Computed values

crystal & symmetry & system & theory & remark & ΔE$_{sub}$ [eV] \\
\hline
hexagonal Nb$_{2}$MoN$_{3}$ & P-6m2, no. 187 & S at the N position (SN) (next to 3 Mo and 3 Nb), 1 in 12 & PET-OMAD-S (machine-learned potential) & - & 1.88 \\
cubic Sn$_{3}$PbTe$_{4}$ & Pm-3m, no. 221 & P at the Te position (PTe) (next to 6 Sn), 1 in 16 & PBE & doubtful & 0.93 \\
YNi2Si2 & I4/mmm & Al substituting for Si, 1 in 10 & PBEsol & - & 1.00 \\
hexagonal TaWS$_{2}$Se$_{2}$ & P-6m2, no. 187 & In at the Ta position (InTa), 1 in 4 & PBE & doubtful: it includes the strain energy of another functional's geometry & 3.94 \\
beta-bismuth monoiodide & - & Si at the Bi position (SiBi) (3-fold site), 1 in 12 & PBEsol+D3(BJ) & doubtful: it includes the strain energy of another functional's geometry & 1.30 \\
InGa3S4 & P3m1 & Si substituting for Ga (site 1 of 3), 1 in 12 & PBE+D3(BJ) & - & 1.65 \\
trigonal SnGe$_{5}$Si$_{2}$ & P3m1, no. 156 & As at the Sn position (AsSn), 1 in 4 & PET-OMAD-S (machine-learned potential) & - & 0.01 \\
AgSb2AlTe5 & P3m1 & Sn substituting for Al, 1 in 4 & r2SCAN+rVV10 & - & 0.37 \\
cubic BaHfAl$_{4}$ & F-43m, no. 216 & Zr at the Hf position (ZrHf), 1 in 4 & PET-OMat-S (machine-learned potential) & - & -0.48 \\
orthorhombic CuIrAl & Pmmm, no. 47 & Ag at the Cu position (AgCu), 1 in 8 & SevenNet-l3i5 (machine-learned potential) & - & 0.33 \\
orthorhombic VMoB$_{4}$ & Pmmm, no. 47 & Nb at the vanadium position (Nb$_{\mathrm{V}}$), 1 in 4 & SevenNet-l3i5 (machine-learned potential) & - & 0.21 \\
In2GaTe3 & P-3m1 & Si substituting for Ga, 1 in 4 & WC & doubtful: it includes the strain energy of another functional's geometry & 0.79 \\